Computed values

compound; functional; remark; log10 k_fwd (s⁻¹) at 200 °C; log10 k_fwd (s⁻¹) at 300 °C; log10 k_fwd (s⁻¹) at 400 °C; log10 of the reverse rate constant in s⁻¹ at 300 °C, per site at unit coverages
the reaction CH3CH2C(O)CHCCHCHCH* → CH3CHC(O)CHCCHCHCH* + H* on Ru(0001); harmonic transition-state theory on rev-vdW-DF2; this method missed its lab check on barriers; 11.8; 11.9; 12.0; 6.5